Calculated properties

hydroxylated m-HfO₂(-111) slab with 2.3 singly coordinated and 2.3 bridge-bonded OH groups per nm² of surface, surface Hf atom (bonded to 6 O, and to Cl of the adsorbate; 2.0 Å below the adsorbate-free surface's top heavy atom; one of 3 alike) beside the adsorbed product of the step O-H* + MoOCl4 → O-MoOCl3* + HCl, surface coverage 0.76 nm⁻² by r2SCAN on r2SCAN+rVV10 geometries (remark: the product may have lower forms) -> Bader atomic charge q(Hf) in the electronic ground state 2.62 e, Hf Bader charge (core-hole state, incl. hole charge) 2.75 e, max–min spread in initial-state Hf 4f7/2 chemical shifts among like atoms 0.08 eV